Calculated properties

Compound, System, Theory, Remark, "ΔΔE_TS (covered − clean, each vs. gas phase) [eV]"
the reaction MoOF3* → MoOF2* + F* on Mo(110) precovered with 10.7 O per nm², 1.12 nm² cell, rev-vdW-DF2, "this method missed its lab check on clean surfaces' barriers; the layer has a lower arrangement that the search missed; the layer rearranges into a higher form than its reference, and a lower one may exist; the clean surface was searched harder than the layer", 1.95
reaction Ru(PhEt)(chd)* + O* → Ru(cyclo[CH2CHCHCHCHCH])(PhEt)* + OH* on Ru(0001) precovered with 7.5 O per nm², "1.59 nm² cell, PhEt: ethylbenzene, chd: 1,3-cyclohexadiene", rev-vdW-DF2, this method missed its lab check on clean surfaces' barriers; the clean surface's cell may differ in width, 0.14
decomposition of surface-bound HCOOH to surface-bound HCOO and H on Rh(111) with 9.9 coadsorbed CO per nm², A = 1.01 nm², RPBE//rev-vdW-DF2, "the barrier may be too high, as the path starts above the reactants' lowest state; the clean surface's value is doubtful", 1.04
"O₂_ads → 2 O_ads on Ir(111) (preadsorbed acac, 1.9 nm⁻²)", "1.61 nm² cell, acac: acetylacetonate", rev-vdW-DF2, "this method missed its lab check on clean surfaces' barriers; the barrier may be too high, as the path starts above the reactants' lowest state; the clean surface's cell may differ in width", -0.09